DFT results

We ran r2SCAN+rVV10 and r2SCAN on ordered BaSe1.5S0.5 (P1, triclinic) and found that its maximum longitudinal piezoelectric coefficient e_33* is 0.13 C/m2, its longitudinal piezoelectric d constant maximised over direction is 3.2 pC/N, its max. shear d coefficient is 5.5 pC/N, its hydrostatic charge coefficient d_h (absolute value) is 1.0 pC/N, its maximum longitudinal piezoelectric voltage coefficient g_33* is 36.1 mV m/N and its highest electromechanical coupling constant K² (thickness mode) is 0.3 %. When NH4In(C2O4)2·2H2O (P6_222, hexagonal) is calculated with r2SCAN+rVV10 and r2SCAN, the maximum longitudinal piezoelectric coefficient e_33* is 0.00 C/m2, the longitudinal piezoelectric d constant maximised over direction is 0.0 pC/N, the max. shear d coefficient is 4.2 pC/N, the hydrostatic charge coefficient d_h (absolute value) is 0.0 pC/N, the maximum longitudinal piezoelectric voltage coefficient g_33* is 0.0 mV m/N and the highest electromechanical coupling constant K² (thickness mode) is 0.0 %. When AgCrTeO6 (Cc) is calculated with r2SCAN and HSE06, the maximum longitudinal piezoelectric coefficient e_33* is 0.58 C/m2, the longitudinal piezoelectric d constant maximised over direction is 5.6 pC/N, the max. shear d coefficient is 8.5 pC/N, the hydrostatic charge coefficient d_h (absolute value) is 2.7 pC/N, the maximum longitudinal piezoelectric voltage coefficient g_33* is 38.5 mV m/N and the highest electromechanical coupling constant K² (thickness mode) is 1.9 %. We ran r2SCAN and HSE06 on Er3GaNiS7 (P6_3, hexagonal) and found that its maximum longitudinal piezoelectric coefficient e_33* is 0.85 C/m2, its longitudinal piezoelectric d constant maximised over direction is 8.6 pC/N, its max. shear d coefficient is 9.1 pC/N, its hydrostatic charge coefficient d_h (absolute value) is 4.2 pC/N, its maximum longitudinal piezoelectric voltage coefficient g_33* is 62.1 mV m/N and its highest electromechanical coupling constant K² (thickness mode) is 4.3 %. We ran r2SCAN on Na2ZnSi3O8 (P21) and found that its maximum longitudinal piezoelectric coefficient e_33* is 0.11 C/m2, its longitudinal piezoelectric d constant maximised over direction is 1.5 pC/N, its max. shear d coefficient is 3.5 pC/N, its hydrostatic charge coefficient d_h (absolute value) is 1.1 pC/N, its maximum longitudinal piezoelectric voltage coefficient g_33* is 24.8 mV m/N and its highest electromechanical coupling constant K² (thickness mode) is 0.2 %. When FeInLa3S7 (P6_3, hexagonal) is calculated with r2SCAN and HSE06, the maximum longitudinal piezoelectric coefficient e_33* is 1.26 C/m2, the longitudinal piezoelectric d constant maximised over direction is 29.0 pC/N, the max. shear d coefficient is 30.1 pC/N, the hydrostatic charge coefficient d_h (absolute value) is 9.8 pC/N, the maximum longitudinal piezoelectric voltage coefficient g_33* is 138 mV m/N and the highest electromechanical coupling constant K² (thickness mode) is 11.5 %. When Ba2Cu2O5 (Pna2_1, orthorhombic) is calculated with r2SCAN, the maximum longitudinal piezoelectric coefficient e_33* is 0.26 C/m2, the longitudinal piezoelectric d constant maximised over direction is 1.5 pC/N, the max. shear d coefficient is 4.1 pC/N, the hydrostatic charge coefficient d_h (absolute value) is 4.3 pC/N, the maximum longitudinal piezoelectric voltage coefficient g_33* is 17.4 mV m/N and the highest electromechanical coupling constant K² (thickness mode) is 0.6 %. When Cl3La3O7Si2 (P2_1, monoclinic) is calculated with r2SCAN, the maximum longitudinal piezoelectric coefficient e_33* is 0.66 C/m2, the longitudinal piezoelectric d constant maximised over direction is 4.8 pC/N, the max. shear d coefficient is 8.3 pC/N, the hydrostatic charge coefficient d_h (absolute value) is 5.5 pC/N, the maximum longitudinal piezoelectric voltage coefficient g_33* is 37.4 mV m/N and the highest electromechanical coupling constant K² (thickness mode) is 2.4 %. When Nb2PS10 (P2_12_12, orthorhombic) is calculated with r2SCAN+rVV10 and r2SCAN, the maximum longitudinal piezoelectric coefficient e_33* is 0.02 C/m2, the longitudinal piezoelectric d constant maximised over direction is 1.2 pC/N, the hydrostatic charge coefficient d_h (absolute value) is 0.0 pC/N, the maximum longitudinal piezoelectric voltage coefficient g_33* is 24.8 mV m/N, the highest electromechanical coupling constant K² (thickness mode) is 0.0 % and the k²_max (thickness-shear mode) is 0.1 %. We ran r2SCAN and HSE06 on GaMoO6Sb (P4_2nm, tetragonal) and found that its maximum longitudinal piezoelectric coefficient e_33* is 0.03 C/m2, its longitudinal piezoelectric d constant maximised over direction is 0.1 pC/N, its max. shear d coefficient is 0.3 pC/N, its hydrostatic charge coefficient d_h (absolute value) is 0.1 pC/N, its maximum longitudinal piezoelectric voltage coefficient g_33* is 1.0 mV m/N and its highest electromechanical coupling constant K² (thickness mode) is 0.0 %. We ran r2SCAN+rVV10 and r2SCAN on O7STe2 (Pmn2_1, orthorhombic) and found that its maximum longitudinal piezoelectric coefficient e_33* is 0.95 C/m2, its longitudinal piezoelectric d constant maximised over direction is 14.8 pC/N, its max. shear d coefficient is 8.6 pC/N, its hydrostatic charge coefficient d_h (absolute value) is 20.6 pC/N, its maximum longitudinal piezoelectric voltage coefficient g_33* is 104 mV m/N and its highest electromechanical coupling constant K² (thickness mode) is 11.3 %. When Y3GeO7 (C2221) is calculated with r2SCAN and HSE06, the maximum longitudinal piezoelectric coefficient e_33* is 0.07 C/m2, the longitudinal piezoelectric d constant maximised over direction is 0.5 pC/N, the max. shear d coefficient is 2.4 pC/N, the hydrostatic charge coefficient d_h (absolute value) is 0.0 pC/N, the maximum longitudinal piezoelectric voltage coefficient g_33* is 3.0 mV m/N and the highest electromechanical coupling constant K² (thickness mode) is 0.0 %. We ran r2SCAN+U and HSE06 on orthorhombic AlFeO3 and found that its maximum longitudinal piezoelectric coefficient e_33* is 0.46 C/m2, its longitudinal piezoelectric d constant maximised over direction is 2.3 pC/N, its max. shear d coefficient is 3.9 pC/N, its hydrostatic charge coefficient d_h (absolute value) is 0.5 pC/N, its maximum longitudinal piezoelectric voltage coefficient g_33* is 19.0 mV m/N and its highest electromechanical coupling constant K² (thickness mode) is 0.6 %. When La3CuSnSe7 (P63) is calculated with r2SCAN+rVV10 and r2SCAN, the maximum longitudinal piezoelectric coefficient e_33* is 1.02 C/m2, the longitudinal piezoelectric d constant maximised over direction is 31.4 pC/N, the max. shear d coefficient is 36.0 pC/N, the hydrostatic charge coefficient d_h (absolute value) is 3.7 pC/N, the maximum longitudinal piezoelectric voltage coefficient g_33* is 146 mV m/N and the highest electromechanical coupling constant K² (thickness mode) is 8.1 %. When Mg2O6ScW (P1, triclinic) is calculated with r2SCAN+U and HSE06, the maximum longitudinal piezoelectric coefficient e_33* is 1.16 C/m2, the longitudinal piezoelectric d constant maximised over direction is 6.6 pC/N, the max. shear d coefficient is 10.3 pC/N, the hydrostatic charge coefficient d_h (absolute value) is 1.9 pC/N, the maximum longitudinal piezoelectric voltage coefficient g_33* is 37.6 mV m/N and the highest electromechanical coupling constant K² (thickness mode) is 2.7 %. When ordered Cd0.5Zn0.5Se (I-42d, tetragonal) is calculated with r2SCAN+rVV10 and r2SCAN, the maximum longitudinal piezoelectric coefficient e_33* is 0.18 C/m2, the longitudinal piezoelectric d constant maximised over direction is 3.1 pC/N, the max. shear d coefficient is 5.4 pC/N, the hydrostatic charge coefficient d_h (absolute value) is 0.0 pC/N, the maximum longitudinal piezoelectric voltage coefficient g_33* is 35.3 mV m/N and the highest electromechanical coupling constant K² (thickness mode) is 0.4 %. When Ag3CrO4F (P-43m) is calculated with r2SCAN, the maximum longitudinal piezoelectric coefficient e_33* is 0.76 C/m2, the longitudinal piezoelectric d constant maximised over direction is 49.6 pC/N, the max. shear d coefficient is 86.0 pC/N, the hydrostatic charge coefficient d_h (absolute value) is 0.0 pC/N, the maximum longitudinal piezoelectric voltage coefficient g_33* is 326 mV m/N and the highest electromechanical coupling constant K² (thickness mode) is 6.6 %. We ran r2SCAN+rVV10 and r2SCAN on ordered Cd0.25Zn0.75Se (P-4m2, tetragonal) and found that its maximum longitudinal piezoelectric coefficient e_33* is 0.13 C/m2, its longitudinal piezoelectric d constant maximised over direction is 2.0 pC/N, its max. shear d coefficient is 4.1 pC/N, its hydrostatic charge coefficient d_h (absolute value) is 0.0 pC/N, its maximum longitudinal piezoelectric voltage coefficient g_33* is 23.8 mV m/N and its highest electromechanical coupling constant K² (thickness mode) is 0.2 %. We ran r2SCAN on CdLi2O4Si (Pmn2_1, orthorhombic) and found that its maximum longitudinal piezoelectric coefficient e_33* is 0.94 C/m2, its longitudinal piezoelectric d constant maximised over direction is 9.4 pC/N, its max. shear d coefficient is 13.4 pC/N, its hydrostatic charge coefficient d_h (absolute value) is 0.7 pC/N, its maximum longitudinal piezoelectric voltage coefficient g_33* is 118 mV m/N and its highest electromechanical coupling constant K² (thickness mode) is 7.8 %. When O4Ti2V (Fdd2, orthorhombic) is calculated with r2SCAN+U and HSE06, the maximum longitudinal piezoelectric coefficient e_33* is 0.48 C/m2, the longitudinal piezoelectric d constant maximised over direction is 1.1 pC/N, the max. shear d coefficient is 1.0 pC/N, the hydrostatic charge coefficient d_h (absolute value) is 1.5 pC/N, the maximum longitudinal piezoelectric voltage coefficient g_33* is 7.3 mV m/N and the highest electromechanical coupling constant K² (thickness mode) is 0.4 %. When Hf2Pd4Sb4Ti (I-42m, tetragonal) is calculated with r2SCAN, the maximum longitudinal piezoelectric coefficient e_33* is 0.03 C/m2, the longitudinal piezoelectric d constant maximised over direction is 0.2 pC/N, the max. shear d coefficient is 0.8 pC/N, the hydrostatic charge coefficient d_h (absolute value) is 0.0 pC/N, the maximum longitudinal piezoelectric voltage coefficient g_33* is 1.2 mV m/N and the highest electromechanical coupling constant K² (thickness mode) is 0.0 %. We ran r2SCAN+rVV10 and r2SCAN on ordered ZnTe0.5Se0.5 (Cm, monoclinic) and found that its maximum longitudinal piezoelectric coefficient e_33* is 0.03 C/m2, its longitudinal piezoelectric d constant maximised over direction is 0.4 pC/N, its max. shear d coefficient is 0.5 pC/N, its hydrostatic charge coefficient d_h (absolute value) is 0.3 pC/N, its maximum longitudinal piezoelectric voltage coefficient g_33* is 4.0 mV m/N and its highest electromechanical coupling constant K² (thickness mode) is 0.0 %. We ran r2SCAN+rVV10 and r2SCAN on AgC2N3 (P3_121, trigonal) and found that its maximum longitudinal piezoelectric coefficient e_33* is 0.03 C/m2, its hydrostatic charge coefficient d_h (absolute value) is 0.0 pC/N, its highest electromechanical coupling constant K² (thickness mode) is 0.0 %, its k²_max (thickness-shear mode) is 0.4 %, its maximum effective transverse piezoelectric coefficient e_31,f is 0.05 C/m2 and its highest figure of merit for piezoelectric energy harvesting is 0.1 GPa. When Zn2Sn3O8 (P63mc) is calculated with r2SCAN, the maximum longitudinal piezoelectric coefficient e_33* is 0.24 C/m2, the longitudinal piezoelectric d constant maximised over direction is 2.3 pC/N, the max. shear d coefficient is 5.2 pC/N, the hydrostatic charge coefficient d_h (absolute value) is 1.4 pC/N, the maximum longitudinal piezoelectric voltage coefficient g_33* is 23.7 mV m/N and the highest electromechanical coupling constant K² (thickness mode) is 0.3 %.